DFT results

We ran r²SCAN on a slab cut parallel to the (010) plane of WIrCo2 (thickness ≈ 9 Å, indexed as {10-10} in the underlying hexagonal cell) and found that its density of states N(E) averaged over approximately EF ± 0.2 eV is 0.587 states/eV per atom, its DOS spin polarization near EF is -4.04 % and its highest spin magnetic moment among all atomic sites is 1.281 Bohr magnetons.
When a (10-10)-oriented surface of LaAg2Zn (R-3m) (slab thickness = 7.9 Å) is calculated with r2SCAN+SOC, the density of states N(E) averaged over approximately EF ± 0.2 eV is 0.725 states/eV per atom.
We ran GGA-PBEsol on a (010)-oriented surface of Hf3ZrC2N2 (C2/m) (slab thickness = 6.5 Å) and found that its density of states N(E) averaged over approximately EF ± 0.2 eV is 0.525 states/eV per atom.
We ran r²SCAN on the (10-10) surface of TaMo7 (R-3m) (3.9 Å film) and found that its density of states N(E) averaged over approximately EF ± 0.2 eV is 0.914 states/eV per atom.
We ran GGA-PBEsol on a (010)-oriented surface of Mn6Co5Ga (Cmmm) (slab thickness = 12.0 Å) and found that its density of states N(E) averaged over approximately EF ± 0.2 eV is 0.963 states/eV per atom, its DOS spin polarization near EF is 29.63 % and its highest spin magnetic moment among all atomic sites is 3.251 Bohr magnetons.
When a slab cut parallel to the (11-20) plane of Sc4Pt2CuZn (~9 Å slab cut parallel to {110} of the cubic parent structure, with Ni occupying the outermost Cu sites) is calculated with GGA-PBEsol, the density of states N(E) averaged over approximately EF ± 0.2 eV is 0.808 states/eV per atom.
We ran BEEF-vdW on a (110)-oriented surface of Zr2VN2 (C2/m) (slab thickness = 12.3 Å) and found that its density of states N(E) averaged over approximately EF ± 0.2 eV is 0.582 states/eV per atom.
We ran r2SCAN+SOC on BaSr2Zn (P4mm) and found that its density of states N(E) averaged over approximately EF ± 0.2 eV is 1.042 states/eV per atom.